Simulation summary

orthorhombic indium tungstate (#60) by r²SCAN with independent particles and HSE06's gap, where absorption reaches 1 per μm (remark: by direct transitions alone, 0.10 eV above the indirect gap) -> photon energy at which the absorption coefficient reaches 1 μm⁻¹ 6.25 eV
rhombohedral MgGeB₂O₆ (#148) by r²SCAN with independent particles and HSE06's gap, where absorption reaches 1 per μm (remark: by direct transitions alone, 0.15 eV above the indirect gap) -> photon energy at which the absorption coefficient reaches 1 μm⁻¹ 6.81 eV
orthorhombic HfSc₂O₅ (#63), gap: G0W0, wavelength: 355, thickness: 500 by r²SCAN with independent particles and G0W0's gap, where absorption reaches 1 per μm (remark: by direct transitions alone, 0.07 eV above the indirect gap) -> photon energy at which the absorption coefficient reaches 1 μm⁻¹ 7.45 eV
monoclinic YKGeS₄ (#4) by r²SCAN with independent particles and HSE06's gap, where absorption reaches 1 per μm (remark: by direct transitions alone, 0.17 eV above the indirect gap) -> photon energy at which the absorption coefficient reaches 1 μm⁻¹ 3.68 eV